When the reactant complex of the gas-phase ligand exchange Ni(acac)2 + BH3 → NiH(acac) + BH2OC(CH3)(CHC(CH3)(O)) (triplet; acac: acetylacetonate) is calculated with ωB97X-D3(BJ), the r(Ni–B) for the extra bond linking the two reactants is 2.78 angstrom, the Mayer bond order of the extra nickel–boron bond connecting the two reactant fragments is 0.16, the r(C–B) for the extra bond linking the two reactants is 1.71 angstrom, the Mayer bond order of the extra carbon–boron bond connecting the two reactant fragments is 0.72, the Hirshfeld group charge Q of the atoms originating from the first reactant is 0.33 e and the summed atomic spin populations Σρ_spin of the reactant 1 fragment is 1.95.